First-principles data

compound  theory  distance to the closest Ag atom at the energetically most favorable site [Å]  adatom height at the lowest-energy site, relative to the outermost atom of the clean surface [Å]  Bader charge at the lowest-energy site [e]  absolute Hirshfeld spin moment of the adatom at its most stable site [μB]  hcp-site energy referenced to the fcc site [eV]
one adsorbed Ru atom on a (111)-oriented Ag substrate compressed by 1.5% along both in-plane directions  r²SCAN+rVV10  2.68  2.02  0.17  2.85  0.012